Calculated properties

1. wurtzite AlN in P63mc, C on N's site next to Hf on Al's site, charge 0, atom: C with 3 Al at 1.92 Å and 1 Hf at 2.03 Å, part of the defect: r2SCAN C Bader charge q (ground state) -2.60 e
2. the reaction SiH2I2* → SiHI2* + H* on Co/Si-terminated CoSi(100) precovered with 20.5 Co per nm², 1.17 nm² cell: harmonic transition-state theory on RPBE//rev-vdW-DF2 (remark: the saddle is mainly another motion than the bond's breaking; further bonds break past the saddle) log10 of the fraction of gas-phase collisions with the surface that lead to reaction at 300 °C -4.7